Crystal & Space group & Functional & Remark & Magnetic moment per atom [μ_B/atom] \\
\hline
LaMg6Ga2 & P4/mmm & r2SCAN meta-GGA & - & 0.00 \\
Sn12Au4Ca & Im-3, No. 204 & r2SCAN meta-GGA & - & 0.00 \\
CoGeAs & P21/c & r2SCAN meta-GGA & the magnetic order is undecided & 0.00 \\
VMg4O5 & I4/m, No. 87 & r2SCAN+U+rVV10 & - & 0.00 \\
Pd32Fe31Si & I4/mmm, No. 139 & r2SCAN meta-GGA & - & 1.70 \\
NiCoSi4 & P4/mmm, No. 123 & DFT-LDA & - & 0.00 \\
AgCd2InSe4 & I-42m & r2SCAN meta-GGA & - & 0.00 \\
Ag3BiSe4 & C2/m & r2SCAN meta-GGA & - & 0.00 \\
Ti5LiSb3 & P6_3/mcm, No. 193 & r2SCAN+rVV10 & - & 0.07 \\
Ti4GeSb2 & I4/mcm, No. 140 & r2SCAN meta-GGA & the magnetic order is undecided & 0.00 \\
4H-stannic sulfide & - & vdW-DF-cx & - & 0.00 \\
Cu6Sr2P5 & I4/mmm, No. 139 & GGA-PBEsol & - & 0.00 \\
Cu2PSe3 & Imm2, No. 44 & r2SCAN meta-GGA & - & 0.00 \\
Nb2PtAl3 & P63/mmc & r2SCAN+rVV10 & - & 0.00 \\
molybdenum hemicarbide & P-31m, No. 162 & r2SCAN meta-GGA & - & 0.00 \\
IrCd7Hg8Te8Se8 & P1, No. 1 & r2SCAN+rVV10 & - & 0.03 \\
Sn2NbTi3C2 & P3m1, No. 156 & r2SCAN+rVV10 & - & 0.00 \\
Ir2SrGe2 & I4/mmm, No. 139 & DFT-LDA & - & 0.00 \\
InCuTi2 & I4/mmm, No. 139 & r2SCAN+rVV10 & - & 0.00 \\
Cu2Hf & P6/mmm, No. 191 & r2SCAN meta-GGA & - & 0.00 \\
ZrHf2N & P6_3/mmc, No. 194 & r2SCAN meta-GGA & - & 0.00 \\
Ge3Te4 & R-3m, No. 166 & r2SCAN meta-GGA & - & 0.00 \\
CoFe4 & I4/mmm, No. 139 & r2SCAN meta-GGA & - & 2.48 \\
GaV3O & Cmcm, No. 63 & r2SCAN meta-GGA & - & 0.00 \\